## adsorbed SiHF2 on Ir(100)
RPBE//rev-vdW-DF2 results
remark: the same calculation in rev-vdW-DF2 missed its lab check
formation energy relative to HF(g), SiH4(g) and H2(g): -3.08 eV

## atomic Si adsorbed on Si-terminated tetragonal WSi2(112) precovered with 14.5 Si per nm², slab area 1.24 × 10⁻¹⁴ cm² per cell
r²SCAN+rVV10//rev-vdW-DF2 results
remark: the same calculation in rev-vdW-DF2 missed its lab check on clean surfaces; the search may have missed a lower arrangement of the layer
formation energy relative to SiH4(g) and H2(g): -0.17 eV
shift in adsorption energy vs. the clean surface (positive if weaker): -0.11 eV

## atomic N adsorbed on Ru(0001) precovered with 2.5 acac per nm², 1.59 nm² cell, acac: acetylacetonate
RPBE//rev-vdW-DF2 results
remark: the same calculation in rev-vdW-DF2 missed its lab check on clean surfaces
formation energy relative to NH3(g) and H2(g): 0.08 eV

## SiH3SiH2 on the Si-terminated (110) surface of Mo3Si precovered with 5.9 O/nm², slab area 1.35 × 10⁻¹⁴ cm² per cell
RPBE//rev-vdW-DF2 results
remark: the same calculation in rev-vdW-DF2 missed its lab check on clean surfaces; the layer rearranges into a higher form than its reference, and a lower one may exist; an adsorbate has partly split
formation energy relative to SiH4(g) and H2(g): -0.70 eV
shift in adsorption energy vs. the clean surface (positive if weaker): 0.37 eV

## Ta(CH2)(CH3) on N-terminated ε-TaN(10-11)
rev-vdW-DF2 results
remark: this method missed its lab check; some starts fell apart, so it may be short-lived
formation energy referenced to solid Ta and gas-phase CH4 and H2: 0.65 eV

## COOH on PF3-precovered Rh(111) (3.0 PF3/nm²), slab area 1.01 × 10⁻¹⁴ cm² per cell
optB88-vdW//rev-vdW-DF2 results
remark: the same calculation in rev-vdW-DF2 missed its lab check on clean surfaces
formation energy relative to H2O(g), CH4(g) and H2(g): 0.99 eV
shift in adsorption energy vs. the clean surface (positive if weaker): -0.10 eV

## CH2OH adsorbed on Mo(110) with an O precoverage of 8.0 nm⁻², slab area 1.12 × 10⁻¹⁴ cm² per cell
rev-vdW-DF2 results
remark: this method missed its lab check on clean surfaces
formation energy relative to CH4(g), H2O(g) and H2(g): 0.74 eV
shift in adsorption energy vs. the clean surface (positive if weaker): 0.27 eV

## near-interface O vacancy at SiO2 on fully relaxed Si0.5Ge0.5(001), in a-SiO2, 3.1 Å from interface 1, site bonded to 2 Si, EF at the Si0.5Ge0.5 VBM, referenced to molecular O2
r2SCAN results
remark: one site in one model; not checked against measurements
formation energy for a defect charge of +1: 8.52 eV
formation energy for a defect charge of 0: 5.74 eV